Ga,Sc-codoped polar orthorhombic (Pca2_1) ZrO2 with Ga on 6.25% and Sc on 6.25% of the cation sites and compensating vacancies on 3.12% of the O sites, fully relaxed, one Zr28Ga2Sc2O62 special quasirandom structure (SQS), single-domain, x_1 along the long axis and x_3 along P, with P referenced to fluorite / DFT (PBEsol) (remark: not checked against measurements; the polar phase is strongly distorted; uncertain, as one strain is very soft) / d31 piezoelectric coefficient: 0.8 pm/V / d32 piezoelectric coefficient: -8.0 pm/V / d15 piezoelectric coefficient: -2.5 pm/V / d24 piezoelectric coefficient: 18.5 pm/V
splitting of chemisorbed SiBrCl into adsorbed SiBr and a chlorine adatom on Si-terminated MoSi2(112) with the tetragonal structure / harmonic transition-state theory on r2SCAN+rVV10//rev-vdW-DF2 (remark: the same calculation in rev-vdW-DF2 missed its lab check on barriers; the surface itself rearranges) / log10 of the site-normalized backward rate constant in s⁻¹ at unit coverages, 300 °C: 6.1
clean TiN(100), reaction Hthd → thd* + H* (by O-H scission, with the H going to the surface's N; Hthd = 2,2,6,6-tetramethyl-3,5-heptanedione (enol)), at a gas pressure of 10 Pa, in a 1.78 nm² simulation cell / transition-state theory on rev-vdW-DF2//r2SCAN+rVV10 (remark: this method missed its lab check on sticking probabilities; a structure isn't fully relaxed; the path was followed in a higher electronic state; the product can fall back, so it assumes a further step that takes 1 s) / log10 of the net turnover frequency in s⁻¹ at 150 °C, neglecting competing reactions: -0.9 / log10 of the net turnover frequency in s⁻¹ at 250 °C, neglecting competing reactions: -0.4 / log10 of the net turnover frequency in s⁻¹ at 350 °C, neglecting competing reactions: -1.3 / log10 of the net turnover frequency in s⁻¹ at 450 °C, neglecting competing reactions: -3.0
Ge(111):Cl, reaction H(g) + Cl* → HCl(g) (abstraction by a radical) at a surface Ge atom, A = 1.25 nm² per surface cell / r2SCAN+rVV10 (remark: this method missed its lab check on barriers) / energy barrier measured from the adsorbed state: 0.04 eV / transition state energy with respect to the isolated reactants: 0.00 eV / reverse activation energy from the adsorbed products: 1.08 eV / overall kinetic barrier for reaction and desorption (largest cumulative climb between any state and a later one): 0.14 eV
tetragonal Hf9Ni11 (No. 87), DFT-r2SCAN optimised crystal structure / DFT (PBEsol) / ρλ along the a axis at constant λ: 21.9 ×10⁻¹⁶ Ω m² / resistivity–mean free path product for transport along c, constant-λ approximation: 22.9 ×10⁻¹⁶ Ω m² / resistivity times electron mean free path (same λ for all states, from the directional mean of the conductivity): 22.2 ×10⁻¹⁶ Ω m²
dissociation of adsorbed CH2CO into adsorbed CH2C and O on Mo(111) / r2SCAN+rVV10//rev-vdW-DF2 (remark: not checked against measurements) / reaction energy with each species adsorbed separately: -1.19 eV
surface-bound SiCl on (210)-oriented HfSi (silicon termination, axial lengths b < c < a) / r2SCAN+rVV10//rev-vdW-DF2 (remark: the same calculation in rev-vdW-DF2 missed its lab check; some starts fell apart, so it may be short-lived) / reaction energy to form it from the gases SiH4, HCl and H2: -1.24 eV
anatase (titania), copper substitutional on titanium (Cu_Ti), lowest-energy configuration for each charge state / DD-r2SCAN (remark: not checked against measurements) / ε(2-/-) − Ev: 2.03 eV / d(ET − EV)/dp, -1/-2 level: 25 meV/GPa / ∂(E_CBM − ε(-1/-2))/∂P: -27 meV/GPa
sublimation 1/2 Mo2(iPr-amd)2(OAc)2(s) → MoC10H20N2O2(g), 1 formula unit per primitive cell of the P-1 molecular crystal / rev-vdW-DF2 (remark: this method missed its lab check on differences between like compounds; this functional's sublimation energies depend on the pseudopotentials) / static energy of sublimation ΔE_sub, phonons and molecular vibrations excluded: 414.2 kJ/mol / sublimation enthalpy at 298 K, estimated as the static lattice energy magnitude minus 2RT: 409.3 kJ/mol
clean GaN (11-20), reaction Be (adatom) + Ga (top layer) → Be (top layer) + Ga (adatom) (an adatom's exchange into the top layer), A = 1.14 nm² per surface cell / transition-state theory on RPBE//r2SCAN+rVV10 (remark: not checked against measurements) / lg(k/s⁻¹) at 700 °C: 9.9 / lg(k/s⁻¹) at 900 °C: 10.5 / lg(k/s⁻¹) at 1100 °C: 10.9
Gd-doped polar orthorhombic HfO2 (Pca2₁) with Gd on 6.25% of cation sites and charge-compensating vacancies on 1.56% of O sites, ε_biax = -1%, (111) film, one Hf30Gd2O63 SQS, monodomain, axes: 1 long, 3 along P (P = 0 in fluorite) / DFT-LDA (remark: not checked against measurements) / elastic stiffness C11: 423 GPa / elastic stiffness C22: 403 GPa / elastic stiffness C33: 390 GPa / elastic stiffness C23: 141 GPa / elastic stiffness C13: 145 GPa / elastic stiffness C12: 179 GPa
isolated N⁰–Pt⁰ atom pair, lowest-lying state found, measured from the free-atom dissociation limit / scalar-relativistic Hartree-Fock (remark: not checked against measurements) / pair interaction energy at an interatomic distance of 0.2 Å: 8551.2 eV / pair interaction energy at an interatomic distance of 0.25 Å: 5272.2 eV / pair interaction energy at an interatomic distance of 0.3 Å: 3437.8 eV / pair interaction energy at an interatomic distance of 0.35 Å: 2304.8 eV / pair interaction energy at an interatomic distance of 0.4 Å: 1596.2 eV / pair interaction energy at an interatomic distance of 0.45 Å: 1140.6 eV
HCl adsorbed on Si(100)-(2×1), with one F on each dimer atom, coverage 0.85 per nm², intact / RPA+rSE@PBEsol//r2SCAN+rVV10 (remark: not checked against measurements) / ΔE_ads (negative means binding): -0.24 eV
SiI2OCH(CH2N(CH3)2)(CH3)* → SiIOCH(CH2N(CH3)2)(CH3)* + I* on the Ni/Si-terminated NiSi(111) surface / harmonic transition-state theory on optB88-vdW//rev-vdW-DF2 (remark: the same calculation in rev-vdW-DF2 missed its lab check on barriers) / base-10 logarithm of the forward reaction rate constant in s⁻¹ at 200 °C: 11.7 / base-10 logarithm of the forward reaction rate constant in s⁻¹ at 300 °C: 11.9 / base-10 logarithm of the forward reaction rate constant in s⁻¹ at 400 °C: 12.0 / log10 of the site-normalized backward rate constant in s⁻¹ at unit coverages, 300 °C: 8.9
orthorhombic GeAsSe (No. 52), interstitial cobalt atom (Co_i) / HSE06 hybrid DFT (remark: a lower state may be missing; this method missed its lab check) / max. stable charge state q: 2 e / lowest stable defect charge state: -1 e
wurtzite ZnO (P63mc), F on O's site next to N on O's site, charge 0, atom: Zn with 1 N at 1.88 Å, 2 O at 1.96 Å and 1 F at 2.32 Å, 1.9 Å from the defect / r2SCAN ΔSCF (remark: such values missed their lab check, which had only other elements) / Zn 2p XPS chemical shift relative to the defect-free host: -0.02 eV / initial-state component of the zinc 2p XPS chemical shift, referenced to the defect-free host: 0.29 eV / ΔEB(Zn 2p) due to final-state effects (vs. the pristine host): -0.31 eV
fragmentation of gaseous IrOBr3⁺ to IrBr3⁺ and a neutral O atom / ωB97M-V//ωB97X-D3(BJ) (remark: not checked against measurements; a ground state's spin is unsure) / reaction energy for dissociation at 0 K: 3.41 eV
a-SiO2 (4.1 OH/nm²), reaction O-[C8H11O2Si]* + HfCp(NMe2)3 → O-Hf(C5H5)(NMe2)2* + [C8H11O2Si]NMe2 (HfCp(NMe2)3 = (cyclopentadienyl)tris(dimethylamido)hafnium) at a full inhibitor layer of trimethoxy(phenyl)silane (bound by SiPh(OMe)3 + H* → SiC8H11O2* + CH4O; 2.1 per nm²), at a gas pressure of 10 Pa, in a 1.45 nm² simulation cell / transition-state theory on HSE06-D3(BJ)//r2SCAN+rVV10 (remark: not checked against measurements; one patch of a glass that a learned potential made; the slab has a lower form; with estimated vibrations) / log10(k/s⁻¹) from the adsorbed state at 250 °C: -18.0
hexagonal vanadium aluminium carbide (No. 194), hydrogen diffusing interstitially, without tunneling correction, along the fastest diffusion direction, parallel to the (001) plane, p(H2) = 1 bar, dilute-solution approximation, compound formation ignored / PBEsol + harmonic transition-state theory on rescaled r2SCAN geometries and vibrations (remark: not checked against measurements) / log₁₀ of the permeability Φ (atoms m⁻¹ s⁻¹) at 100 °C: 11.3 / log₁₀ of the permeability Φ (atoms m⁻¹ s⁻¹) at 400 °C: 14.7 / log₁₀ of the permeability Φ (atoms m⁻¹ s⁻¹) at 800 °C: 16.3
aqueous oxidation of the Si-Si bond of SiH(SiH3)2-SiH3 (a cluster model of silicon) by H2O2 with H3O⁺, 1 mol dm⁻³ preassociated etchant, 3 further water molecules treated explicitly, oxidation in one elementary step / ωB97M-V/SMD//B3LYP-D4 (remark: this method missed its lab check; the change with temperature is unreliable) / activation free energy at 80 °C (largest rise from the reactants or any earlier minimum): 152.5 kJ/mol / per-bond log10 TST rate (rate in s⁻¹) for 1 M preassociated etchant at T = 80 °C: -9.7
Ti5Si3 (P63/mcm), randomly placed Ti vacancies, 6.2 per 100 lattice sites, or 10% of the Ti sites, atoms at rest, averaged over directions / PBEsol + Kubo-Greenwood (remark: not checked against measurements; the host has few or slow carriers, so it may be off severalfold) / residual resistivity ρ0: 246 μΩ·cm / residual resistivity per unit defect concentration: 39 μΩ cm per % of sites
[ReO3Cl(OH)(H2O)]⁻ dissolved in water, geometry: distorted octahedral, multiplicity: 1 / ωB97M-V/SMD//B3LYP-D4 with no outer waters / Re–Cl Wiberg BO: 0.35 / lowest Re–oxo Wiberg bond index: 1.46 / largest Re=O Wiberg bond index: 1.55 / Re-OH bond order (Wiberg): 0.62 / rhenium–water Wiberg bond order (WBO): 0.16
gas-phase F⁺ formation via e⁻ + CF → C + F⁺ + 2e⁻ / B2GP-PLYP-D3(BJ)//ωB97X-D3(BJ) (remark: not checked against measurements) / thermodynamic threshold (T = 0 K): 22.96 eV
cubic scandium trialuminide (No. 221), tungsten diffusion via vacancies, Al-site substitutional–vacancy pair, vacancy also on the Al site / PBEsol on r2SCAN geometries (remark: not checked against measurements) / solute–vacancy binding energy (positive = attractive): 0.13 eV